Simulation summary

When diffusion of the pair of substitutional Ta and a vacancy on Si sites in bulk tetragonal MoSi2 is calculated with RPBE (remark: the same calculation in r2SCAN missed its lab check), the migration barrier is 1.15 eV. When Pt diffusion by exchange with a vacancy in ScAl (#221) (substitutional on the Al site, paired with V_Al) is calculated with RPBE on r2SCAN geometries (remark: not checked against measurements; the whole cell distorts, so it may depend on the cell's size; an upper bound; activation energies built on it missed their lab check), the migration barrier (in all three dimensions) is 2.49 eV and the top of the highest hop in which the guest moves (above the lowest guest-vacancy pair) is 2.05 eV. We ran RPBE on interstitial H hopping along the (101̄2) twin boundary in WC-type TaN (remark: not checked against measurements) and found that its migration barrier (along [1-210]) is 0.57 eV, its migration barrier (along [10-1-1]) is 2.29 eV, its migration barrier in the easiest direction minus the bulk's is -1.33 eV and its migration barrier in the easiest direction minus the bulk's, plus the segregation energy is -2.54 eV. When Mo diffusion by exchange with a vacancy in HfB₂ (#191) (substitutional on the Hf site, paired with V_Hf) is calculated with RPBE on r2SCAN geometries (remark: not checked against measurements; a lower path may be missing; activation energies built on it missed their lab check), the migration barrier (within the (001) plane) is 6.39 eV and the top of the highest hop in which the guest moves (above the lowest guest-vacancy pair) is 6.39 eV. When Os diffusion by exchange with a vacancy in NiAl (#221) (from substitutional Os on the Al sublattice plus an Al vacancy, the most stable pair having Os on an Ni site) is calculated with RPBE on r2SCAN geometries (remark: not checked against measurements; a lower, disordered structure isn't counted; an upper bound; activation energies built on it missed their lab check), the migration barrier (in all three dimensions) is 1.95 eV and the top of the highest hop in which the guest moves (above the lowest guest-vacancy pair) is 1.26 eV. When Fe migration by the interstitial mechanism in 3C-SiC (F-43m) (path: the lowest for long-range travel, charge +2) is calculated with DFT (PBEsol) (remark: a change of spin could lower the barrier; not checked against measurements), the migration barrier is 3.06 eV, the migration volume (positive if pressure raises the barrier) is 7.8 Å³, the slope of the migration barrier with tensile biaxial strain in the (001) plane (minimum over orientations) is -149 meV/%, the slope of the migration barrier with tensile biaxial strain in the (001) plane (maximum over orientations) is -123 meV/%, the slope of the migration barrier with tensile strain under uniaxial stress along [110] (minimum over orientations) is -161 meV/% and the slope of the migration barrier with tensile strain under uniaxial stress along [110] (maximum over orientations) is 6 meV/%. When diffusion of the pair of substitutional Cu and a vacancy on Al sites in bulk CsCl-type IrAl is calculated with DFT (PBEsol) (remark: not checked against measurements), the migration barrier is 2.55 eV.